- Ag2CdSnS4 (Pm): r²SCAN+SOC (remark: The undoped crystal's own electrons and holes change the coefficient by 10 μV/K or more up to 10²⁰ per cm³ at 300 K, up to 10²⁰ at 600 K and up to 10²⁰ at 900 K, and the second set's often at heavier doping and lower temperature too. Those values, of which some even have their sign reversed, hang on the gap, and on giving electrons and holes the same relaxation time. r2SCAN can close a real gap. HSE06 gives these bands a gap of 0.41 eV) undoped carriers of each sign (300 K) 6.5e+18 per cm³, undoped carriers of each sign (600 K) 2.2e+19 per cm³, undoped carriers of each sign (900 K) 5e+19 per cm³
- γ-gallium(II) selenide: r²SCAN+SOC undoped carriers of each sign (900 K) 8.7e+15 per cm³